Computed values

1. the gas-phase dissociation AlBr → Al + Br: B2GP-PLYP-D3(BJ)//ωB97X-D3(BJ) (remark: not checked against measurements) bond dissociation energy at 0 K 4.48 eV